compound & space group & system & theory & valence band maximum below the vacuum level [eV] & expt. \\
\hline
hexagonal magnesium oxide(11-20) surface & P6_3mc, No. 186 & t_film = 8.1 Å & HISS & 7.12 & MgO (Fm-3m): ionisation energy = 6.7 eV (MIES) \\